Relaxed structures from a DFT study of interstitial O near the interface of SiO2 on the polar faces of GaN

They can include metastable forms and reference structures, such as a clean host or a free molecule. Learned potentials proposed many of the starting structures, and made any amorphous part.

A periodic cell (Ga158H12N150O147Si66, charge -2), relaxed in HSE06:
533
Lattice="11.0371 11.4701 0 -11.9201 11.4701 0 0.483 -0.349 25.1699" pbc="T T T"
N -9.175 8.869 0.442
N 2.306 8.863 0.441
N -3.016 7.222 0.507
N -3.465 18.694 0.52
N -6.884 11.133 0.614
N 4.597 11.132 0.613
N -2.093 4.2 0.706
N 3.226 5.747 0.728
N 0.122 6.494 0.731
N -6.065 8.033 0.69
N 5.411 8.03 0.702
N -2.539 15.671 0.696
N -5.672 16.366 0.749
N 5.81 16.368 0.739
N 2.785 17.222 0.712
N -0.324 17.967 0.72
N -0.765 9.58 0.823
N -3.757 10.371 0.846
N 1.453 11.946 0.841
N 0.572 14.956 0.841
N -1.208 21.054 0.835
N -1.162 1.204 0.919
N 1.014 3.483 0.865
N 7.722 10.372 0.86
N -10.027 11.946 0.863
N -1.607 12.674 0.898
N -4.724 13.412 0.897
N 6.763 13.411 0.902
N -7.807 14.207 0.976
N 3.676 14.206 0.957
Ga -7.403 9.368 1.229
Ga 4.073 9.367 1.232
Ga -3.461 5.451 1.268
Ga 1.884 7.078 1.279
Ga -1.22 7.754 1.265
Ga -4.276 8.565 1.33
Ga 7.198 8.565 1.342
Ga -10.447 10.105 1.335
Ga 1.032 10.104 1.319
Ga -3.906 16.919 1.273
Ga 1.44 18.551 1.265
Ga -1.664 19.225 1.263
Ga -2.497 2.45 1.449
Ga -0.352 4.754 1.378
Ga 5.001 6.218 1.384
Ga -5.16 11.601 1.397
Ga 6.318 11.602 1.4
Ga -8.197 12.37 1.373
Ga 3.28 12.37 1.355
Ga -2.943 13.918 1.433
Ga 2.327 15.481 1.429
Ga -0.796 16.225 1.362
Ga 4.561 17.691 1.368
Ga 0.567 1.719 1.516
Ga 2.768 4.009 1.453
Ga -2.021 10.905 1.492
Ga 9.458 10.905 1.51
Ga 0.123 13.189 1.49
Ga -6.038 14.672 1.535
Ga 5.444 14.674 1.521
N -1.22 7.793 3.247
N -7.381 9.336 3.222
N 4.096 9.333 3.225
N 1.463 18.54 3.236
N -1.666 19.265 3.242
N -0.324 4.739 3.329
N -3.409 5.514 3.252
N -6.48 6.277 3.301
N 4.991 6.271 3.319
N 1.905 7.063 3.255
N -4.28 8.554 3.276
N 7.194 8.552 3.287
N -10.451 10.086 3.289
N 1.028 10.084 3.274
N -5.161 11.607 3.348
N -8.235 12.376 3.343
N 3.245 12.373 3.321
N -0.77 16.211 3.309
N -3.859 16.983 3.253
N 0.591 1.692 3.431
N -2.516 2.454 3.394
N 2.774 3.993 3.38
N -2.055 10.859 3.408
N 9.424 10.86 3.427
N 6.317 11.606 3.352
N 0.147 13.162 3.402
N -2.965 13.922 3.375
N -6.045 14.677 3.441
N 5.441 14.679 3.427
N 2.336 15.467 3.355
Ga 0.127 6.54 3.915
Ga -2.965 7.28 3.943
Ga -6.055 8.069 3.926
Ga 5.419 8.064 3.935
Ga -9.122 8.832 3.941
Ga 2.352 8.834 3.941
Ga 2.783 17.267 3.933
Ga -0.314 18.012 3.897
Ga -3.406 18.745 3.946
Ga -1.182 1.183 4.039
Ga 1.008 3.489 4.012
Ga -2.097 4.258 3.972
Ga -5.154 5.016 3.976
Ga 3.222 5.787 3.961
Ga -0.73 9.56 3.955
Ga -3.834 10.333 3.979
Ga 7.642 10.329 3.985
Ga -6.924 11.096 3.975
Ga 4.549 11.095 3.968
Ga -10 11.86 3.982
Ga 1.476 11.863 3.958
Ga -1.628 12.655 4.018
Ga -4.719 13.387 4.019
Ga 6.759 13.387 4.013
Ga -7.826 14.165 4.019
Ga 3.655 14.162 3.987
Ga 0.565 14.959 3.982
Ga -2.543 15.722 3.959
Ga -5.598 16.481 3.991
Ga -1.171 21.023 3.963
N 1.011 3.473 5.937
N -2.094 4.257 5.917
N -5.156 5.019 5.914
N 3.237 5.777 5.901
N 0.139 6.536 5.879
N -2.96 7.292 5.899
N -6.035 8.072 5.888
N 5.436 8.062 5.899
N -9.114 8.842 5.894
N 2.359 8.844 5.896
N -0.719 9.574 5.9
N -3.829 10.338 5.923
N 7.647 10.332 5.932
N -6.916 11.105 5.929
N 4.556 11.101 5.923
N -10.011 11.86 5.928
N 1.468 11.863 5.896
N -1.626 12.643 5.946
N -4.729 13.399 5.944
N 6.753 13.395 5.941
N 3.664 14.167 5.921
N 0.572 14.948 5.899
N -2.546 15.722 5.893
N -5.607 16.483 5.929
N 2.805 17.268 5.865
N -0.3 18.015 5.851
N -3.4 18.758 5.9
N -1.16 21.034 5.909
N -1.177 1.171 5.978
N -7.827 14.176 5.961
Ga -2.522 2.462 6.545
Ga -0.316 4.745 6.54
Ga 1.916 7.055 6.516
Ga -1.196 7.809 6.545
Ga 0.159 13.15 6.546
Ga 5.437 14.701 6.545
Ga 2.343 15.486 6.496
Ga -0.767 16.224 6.498
Ga 1.471 18.521 6.512
Ga 0.612 1.681 6.58
Ga 2.767 4.006 6.569
Ga -3.411 5.526 6.596
Ga -6.476 6.293 6.562
Ga 4.997 6.282 6.581
Ga -4.275 8.568 6.582
Ga 7.202 8.552 6.581
Ga -7.351 9.326 6.585
Ga 4.122 9.323 6.581
Ga -10.449 10.087 6.592
Ga 1.026 10.106 6.587
Ga -2.053 10.84 6.562
Ga 9.429 10.824 6.559
Ga -5.143 11.617 6.587
Ga 6.325 11.61 6.572
Ga -8.252 12.374 6.57
Ga 3.214 12.377 6.554
Ga -2.96 13.929 6.554
Ga -6.039 14.694 6.577
Ga -3.852 16.986 6.598
Ga -1.631 19.262 6.556
N 1.94 7.063 8.439
N 2.355 15.512 8.399
N -0.777 16.211 8.404
N 1.491 18.527 8.434
N 0.628 1.672 8.531
N 2.738 4.02 8.503
N -0.317 4.724 8.477
N -6.453 6.295 8.513
N 5.001 6.282 8.535
N -1.197 7.809 8.489
N -4.26 8.572 8.538
N 7.213 8.56 8.539
N -7.331 9.33 8.547
N 4.14 9.327 8.547
N -2.033 10.823 8.496
N 9.452 10.809 8.501
N -5.127 11.626 8.526
N 6.337 11.617 8.522
N -8.259 12.382 8.511
N 3.206 12.385 8.497
N 0.178 13.151 8.47
N -2.965 13.922 8.465
N 8.506 13.928 8.467
N -6.047 14.702 8.514
N 5.442 14.713 8.482
N -3.875 16.987 8.543
N -1.636 19.26 8.501
N -3.421 5.52 8.553
N -10.446 10.093 8.56
N 1.032 10.126 8.553
Ga 0.172 6.533 9.009
Ga 9.849 12.641 9.021
Ga 3.636 14.217 9.024
Ga 0.589 14.978 9.04
Ga -2.086 4.228 9.131
Ga 2.338 8.823 9.148
Ga -6.896 11.153 9.142
Ga 4.55 11.151 9.121
Ga -1.618 12.654 9.072
Ga 6.744 13.427 9.126
Ga -7.841 14.207 9.074
Ga -2.517 15.691 9.138
Ga 2.803 17.259 9.139
Ga -0.271 17.961 9.059
Ga 0.997 3.467 9.192
Ga 3.229 5.787 9.184
Ga -2.949 7.3 9.204
Ga -5.996 8.043 9.214
Ga 5.473 8.034 9.211
Ga -0.717 9.568 9.214
Ga 7.688 10.344 9.17
Ga -3.788 10.361 9.203
Ga -9.987 11.863 9.24
Ga -4.702 13.427 9.194
Ga -5.634 16.463 9.245
Ga 5.842 16.471 9.234
Ga -3.388 18.749 9.211
Ga 1.919 20.27 9.161
Ga -1.155 20.996 9.226
Ga 1.454 11.918 9.264
N 0.236 6.521 10.874
N -1.588 12.615 10.932
N 9.817 12.648 10.896
N 3.618 14.239 10.898
N 0.643 15.011 10.903
N -0.205 17.922 10.919
N -7.912 14.243 10.955
N -2.568 15.698 11.028
N 2.846 17.277 11.049
N -2.099 4.206 11.065
N 3.234 5.784 11.103
N -9.063 8.811 11.106
N 2.375 8.836 11.091
N -3.725 10.369 11.137
N 7.752 10.376 11.114
N -6.903 11.184 11.091
N 4.542 11.17 11.094
N 6.714 13.432 11.072
N -4.732 13.452 11.113
N 0.917 3.433 11.209
N -2.945 7.276 11.179
N -5.971 8.066 11.224
N 5.486 8.066 11.226
N -0.659 9.483 11.213
N 5.803 16.443 11.247
N -3.405 18.743 11.181
N -1.123 20.929 11.242
N -9.97 11.869 11.296
N 1.474 11.959 11.334
N -5.705 16.445 11.25
Ga -7.301 9.387 11.49
Ga 4.133 9.363 11.459
Ga -0.356 4.848 11.612
Ga -1.107 7.626 11.647
Ga 0.464 1.572 11.683
Ga -1.927 10.901 11.722
Ga 9.562 10.889 11.673
Ga 6.363 11.637 11.683
Ga -8.133 12.518 11.732
Ga 3.301 12.554 11.721
Ga 0.023 13.354 11.714
Ga 8.506 13.884 11.66
Ga -6.147 14.583 11.694
Ga 5.308 14.601 11.699
Ga 2.32 15.502 11.669
Ga -3.876 16.899 11.746
Ga -1.55 18.983 11.707
Ga 2.741 4.008 11.786
Ga -3.434 5.46 11.765
Ga 1.905 7.031 11.778
Ga -5.031 11.692 11.812
Ga -0.776 16.105 11.766
Ga 1.467 18.446 11.76
Ga -4.196 8.635 11.903
Ga 7.285 8.619 11.874
Ga 1.079 10.1 11.921
Ga -2.738 13.926 11.886
Ga 4.486 17.763 11.947
Ga 0.656 21.476 11.911
Ga 4.923 6.277 11.964
O -0.979 14.475 12.849
O -0.831 6.013 13.076
O -1.318 17.534 13.109
O 10.505 11.774 13.188
O -7.041 13.466 13.202
O 4.414 13.521 13.184
H 2.277 15.395 13.203
H 2.737 3.943 13.317
H 1.696 6.936 13.292
H 1.309 18.368 13.28
O -5.488 10.973 13.398
O -1.309 11.337 13.399
O 6.197 11.342 13.429
O -3.361 13.008 13.364
O 8.52 13.467 13.424
O -3.751 16.719 13.544
O -3.278 5.262 13.553
O 1.471 9.709 13.648
O -4.098 8.799 13.726
O 7.369 8.963 13.667
O 0.907 21.131 13.669
O 4.752 6.406 13.797
O 4.27 17.831 13.775
Si -1.867 5.55 14.247
Si 9.378 12.385 14.243
Si -2.364 12.159 14.319
Si -2.36 17.055 14.265
Si 7.05 10.38 14.382
Si -4.585 10.164 14.464
O 8.473 11.13 14.748
Si -6.986 13.808 14.805
Si 4.447 13.878 14.787
O -5.897 15.023 14.917
O 5.559 15.077 14.885
O -1.338 4.234 14.998
O 3.078 8.018 15.02
Si -9.223 9.422 14.956
Si 2.336 9.453 14.958
O -8.124 10.623 15
O 3.519 10.575 14.972
O -3.314 11.025 15.021
O 2.636 19.502 14.978
Si 3.897 6.633 15.146
Si 3.392 18.078 15.104
O -1.901 15.806 15.157
O 2.82 5.411 15.332
O -1.893 6.789 15.291
O -8.437 14.298 15.335
O 2.99 14.352 15.294
O 2.266 16.895 15.282
O -2.429 18.346 15.255
O -1.599 13.099 15.408
O -0.907 1.652 15.471
O 0.966 3.455 15.72
O -5.627 10.005 15.717
O 6.081 10.255 15.689
O -6.531 12.551 15.706
O 4.903 12.65 15.724
O 0.436 14.844 15.662
Si 2.488 3.952 15.938
Si -1.152 14.582 15.881
Si 1.926 15.427 15.881
Si -0.604 3.169 15.953
O -4.161 5.792 16.033
Si -6.885 10.986 15.979
Si 4.702 11.058 15.964
O -4.607 17.231 16.063
Si -5.187 15.702 16.204
Si 6.293 15.734 16.169
O 1.449 9.586 16.293
O 0.952 20.96 16.309
Si -3.014 6.896 16.433
O -6.777 6.671 16.521
Si -3.486 18.368 16.452
O 4.756 6.719 16.565
O -3.362 8.466 16.671
O 8.058 8.46 16.726
O 7.432 14.723 16.7
O -4.081 14.681 16.763
O -1.068 9.855 16.858
O -1.537 21.279 16.891
O -6.347 15.84 17.333
O 5.158 15.837 17.325
O -1.166 3.295 17.489
O 2.631 4.04 17.525
Si -2.548 9.619 17.481
Si 0.41 9.582 17.494
Si 8.907 9.591 17.524
O -7.359 10.789 17.513
O 4.227 10.774 17.485
O -1.611 14.658 17.474
O 2.082 15.545 17.471
Si -0.059 21.016 17.528
O -3.489 10.908 17.728
O 8.013 10.924 17.717
Si 4.766 17.327 17.845
Si 5.238 5.863 17.877
O -2.428 6.419 17.864
O -2.85 17.89 17.863
Si -2.701 3.158 18.047
Si -3.123 14.583 18.071
O 0.469 8.153 18.285
O 0.002 19.612 18.351
O -10.672 10.769 18.527
O 0.823 10.777 18.527
O 6.572 6.34 18.718
O -4.946 6.369 18.688
O 8.077 13.249 18.834
Si 2.702 4.817 18.916
O 4.029 5.753 18.944
O -3.417 13.227 18.888
Si 2.224 16.275 18.88
O 3.556 17.204 18.903
O -2.164 9.165 19.001
O 9.277 9.154 19.044
Si -7.126 11.268 19.032
Si 4.381 11.259 19.015
Si -3.997 11.733 19.033
Si 7.499 11.756 19.021
O -3.171 4.315 19.091
O 1.412 5.769 19.141
Si -3.407 5.921 19.054
O -3.548 15.771 19.11
Si -3.802 17.37 19.067
O -5.586 11.704 19.184
O 5.912 11.73 19.194
O 0.953 17.227 19.189
O -8 12.611 19.293
O 3.475 12.582 19.255
Si 0.94 7.261 19.554
Si 0.503 18.721 19.607
O 2.37 15.063 19.92
O 2.794 3.619 19.981
O -7.533 10.028 20.019
O 3.956 10.017 19.993
Si -10.801 11.28 20.065
Si 0.681 11.282 20.064
O 2.226 7.983 20.214
O 1.8 19.443 20.244
O 1.594 1.335 20.326
O 1.162 12.804 20.326
Si -8.862 13.537 20.308
Si 2.629 13.521 20.276
O -2.93 6.576 20.446
Si -2.11 10.063 20.351
Si 9.359 10.072 20.379
O -3.41 11.012 20.37
O 8.082 11.053 20.368
O -0.859 11.075 20.482
O 10.618 11.073 20.491
O -3.338 18.039 20.459
O -0.293 7.082 20.614
O -0.716 18.564 20.683
Si -8.672 9.321 20.937
Si 2.809 9.318 20.916
O -9.898 10.367 21.037
O 1.592 10.372 21.032
Si -1.75 7.32 21.27
Si -2.187 18.8 21.302
O -2.031 8.903 21.457
O -2.485 20.384 21.487
O 3.506 13.64 21.628
O -8.001 13.648 21.67
O 4.899 11.51 22.35
O 3.217 8.885 22.433
O -6.585 11.518 22.353
O -8.265 8.908 22.459
O -1.849 6.739 22.805
Si -7.107 12.957 22.806
Si 4.38 12.955 22.785
O -2.293 18.218 22.834
O -5.757 8.972 23.414
O 5.707 8.97 23.426
O 4.929 4.506 23.503
O -0.419 4.61 23.549
O 1.119 7.654 23.534
O 5.59 13.731 23.538
O 4.485 15.972 23.495
O -0.863 16.081 23.541
O 0.669 19.135 23.538
O -1.679 2.241 23.623
O -3.112 4.41 23.639
O 2.335 5.053 23.575
O -5.895 13.731 23.558
O -2.122 13.716 23.611
O -3.56 15.882 23.637
O 1.893 16.537 23.558
O -4.507 6.576 23.661
O 6.965 6.577 23.671
O 0.679 12.644 23.73
O 1.123 1.19 23.754
O 4.268 6.928 23.826
O -3.16 8.645 23.831
O 8.303 8.648 23.848
Si 2.302 8.694 23.779
Ga -5.879 10.712 23.791
O -1.574 10.658 23.826
Ga 5.6 10.712 23.794
O 9.905 10.66 23.843
O -4.133 11.229 23.813
O 7.346 11.228 23.822
O 3.837 18.4 23.811
Si 1.846 20.178 23.794
Ga 0.771 5.903 23.945
Si -2.953 7.06 23.94
O -9.812 10.216 23.88
O 1.693 10.207 23.863
O 3.25 12.537 23.938
Ga 0.324 17.379 23.933
O -8.226 12.526 23.965
Si -2.127 15.251 24.046
Ga -5.319 15.484 23.97
Ga 6.161 15.485 23.959
Si -3.405 18.535 23.959
Ga -0.62 0.898 24.119
Si -1.681 3.778 24.055
Si 3.782 5.396 24.105
Si -5.74 7.575 24.095
Si 5.73 7.572 24.107
Ga -1.066 12.367 24.098
Si 3.341 16.872 24.09
Si -3.036 10.176 24.251
Si 8.443 10.178 24.266
Si -9.602 11.759 24.28
Si 1.882 11.755 24.257
H 1.508 3.077 25.014
H -0.339 9.346 24.978
H -4.274 13.026 25.044
H 7.226 13.021 25.048
H 1.064 14.554 24.99
H -0.779 20.828 24.991
H -7.249 13.871 25.132
H 4.236 13.87 25.113
